According to HSE06+D3(BJ), a bromine atom occupying a tellurium lattice site in ZrSeTe (P21/m, No. 11) (25% Br doping) has a calculated ε(lowest unoccupied) − ε(highest occupied) of 0.000 eV. At the HSE06+D3(BJ) level, an oxygen atom occupying a fluorine lattice site (site 3 of 3) in VB2F8 (C2/m, No. 12) (6.25% O doping) shows a calculated ε(lowest unoccupied) − ε(highest occupied) of 2.595 eV, a total magnetization of the cell of 5 μ_B and a maximum site-projected spin moment of 2.735 μ_B. At the HSE06 hybrid DFT level, a fluorine atom occupying an oxygen lattice site (site 4 of 4) in CaCuW2O8 (P-1, No. 2) (1 of 32 replaced) shows a calculated ε(lowest unoccupied) − ε(highest occupied) of 0.000 eV, a total magnetization of the cell of 3 μ_B and a maximum site-projected spin moment of 0.638 μ_B. At the DFT-LDA level, BeHg4Se5 (I-4, No. 82) shows a calculated ε(lowest unoccupied) − ε(highest occupied) of 0.000 eV. At the HSE06 hybrid DFT level, an antimony atom occupying a tin lattice site (next to 4 S and 2 Se) in ZrSnS3Se (C2/m, No. 12) (1 of 4 replaced) shows a calculated ε(lowest unoccupied) − ε(highest occupied) of 0.000 eV. At the HSE06+D3(BJ) level, a bismuth atom occupying a tin lattice site in Hf2ZrSnSe8 (P3m1, No. 156) (1 of 4 replaced) shows a calculated ε(lowest unoccupied) − ε(highest occupied) of 0.000 eV. According to HSE06 hybrid DFT, a potassium atom occupying a titanium lattice site in ilmenite-type nickel titanium trioxide (1 of 8 replaced) (remark: not the ground state) has a calculated ε(lowest unoccupied) − ε(highest occupied) of 1.917 eV, a total magnetization of the cell of 13 μ_B and a maximum site-projected spin moment of 1.744 μ_B. According to DD-RSH-CAM, Li3VOF5 (P1, No. 1) has a calculated ε(lowest unoccupied) − ε(highest occupied) of 9.419 eV and a maximum site-projected spin moment of 0.881 μ_B. At the DD-RSH-CAM level, P substituting for Se (next to 3 Cd and 1 Mg) in MgCd5S2Se4 (R3) (1 in 8) shows a calculated ε(lowest unoccupied) − ε(highest occupied) of 1.146 eV, a total magnetization of the cell of 1 μ_B and a maximum site-projected spin moment of 0.458 μ_B. According to HSE06 hybrid DFT, Co substituting for Ag in AgInSe2 (R-3m) (1 in 7) has a calculated ε(lowest unoccupied) − ε(highest occupied) of 0.000 eV. According to mBEEF, a neutral antimony-on-selenium antisite in CuSbSe (Pnma, No. 62) (24-atom host supercell) has a calculated ε(lowest unoccupied) − ε(highest occupied) of 0.000 eV. At the HSE06+D3(BJ) level, a thallium atom occupying a silicon lattice site in InSiTe3 (P-31m, No. 162) (25% Tl doping) shows a calculated ε(lowest unoccupied) − ε(highest occupied) of 0.000 eV. According to HSE06 hybrid DFT, a sodium atom occupying a calcium lattice site in ordered Ba0.5Ca0.5S (P63/mmc, No. 194) (1 of 8 replaced) has a calculated ε(lowest unoccupied) − ε(highest occupied) of 0.000 eV. At the vdW-DF-C09 level, InAl4N2P3 (R3m) shows a calculated ε(lowest unoccupied) − ε(highest occupied) of 0.000 eV. At the DFT (PBEsol) level, In3PAsSb (Pm, No. 6) shows a calculated ε(lowest unoccupied) − ε(highest occupied) of 0.000 eV. At the TASK level, Ru substituting for W in scheelite-type BaWO4 (I41/a) (25% Ru) shows a calculated ε(lowest unoccupied) − ε(highest occupied) of 1.211 eV.